{"formula": "CdMg3S3Se", "sg": "Cm, monoclinic", "xc": "GGA-PBEsol", "remark": "without LO-TO splitting", "top optical phonon [cm-1]": 339}
{"formula": "AlGaO3", "sg": "R3m, rhombohedral", "xc": "rev-vdW-DF2", "volume [Å³/atom]": 10.3}